Calculated properties

evGW0@r²SCAN predicts that CaWO4 [I41/a] (-3% uniaxial strain along [001]) has a calculated smallest direct gap of 6.577 eV.

MS1 gives Ir3Si [I4/mcm, no. 140] ((001) biaxial strain, ε = +4.5%) an average DOS within approximately ±0.2 eV of the Fermi level of 0.785 states/eV per atom, an energy difference ΔE with respect to the unstrained lattice of 77.21 meV/atom and a mean in-plane stress σ∥ (positive = tensile) of 17.99 GPa.